Calculated properties

compound, case, functional, remark, C_Q(¹⁷O) [MHz]
melt-quenched amorphous InGaZnO4 (quench rate 270 K/ps), "O atom (bonded to 2 In and 1 Zn; 3.08 Å from the defect) at an O vacancy holding one H (charge +1; as H on metal; the missing O was bonded to 2 In and 1 Ga; nearest metals Ga at 1.5 Å, In at 2.2 Å, In at 2.7 Å, Ga at 3.5 Å and Ga at 3.6 Å)", HSE06 on r²SCAN geometries, such values missed their lab check; a learned potential made the glass, 5.67